bond-breaking step RuF5* → RuF4* + F* on silicon-precovered ruthenium (0001), 11.8 Si nm⁻², surface cell area 1.02 nm²; rev-vdW-DF2 (remark: this method missed its lab check on clean surfaces' barriers; the layer has a lower arrangement that the search missed; an earlier saddle may be higher; a reactant or product has no intact minimum; further bonds break past the saddle); energy of the activated complex relative to the reactant in the gas phase: -4.58 eV